Simulation summary

At the HSE06 level, ZnLi2Br2I2 [P1] ([010] axis strained by +2%, remaining dimensions unchanged) shows a mean NN distance of 2.533 Å, a minimum distance from Br to its nearest neighbors of 2.460 Å and a longest Br bond length in the first coordination shell of 2.558 Å.
According to HSE06, SnSr2O4 [P4_2/ncm] ([001] axis strained by +1%, remaining dimensions unchanged) has a mean NN distance of 2.167 Å, a minimum distance from Sn to its nearest neighbors of 2.045 Å and a longest Sn bond length in the first coordination shell of 2.070 Å.
At the HSE06 level, AuLiRb2H6 [I4/mmm] ([100] axis strained by +1%, remaining dimensions unchanged) shows a mean NN distance of 1.942 Å, a minimum distance from H to its nearest neighbors of 1.634 Å and a longest H bond length in the first coordination shell of 1.775 Å.
At the r2SCAN level, Y4CoCuS2 [Amm2] (+3% biaxial strain in the (001) plane, other dimensions held) shows a mean NN distance of 2.702 Å, a minimum distance from Cu to its nearest neighbors of 2.486 Å and a longest Cu bond length in the first coordination shell of 2.486 Å.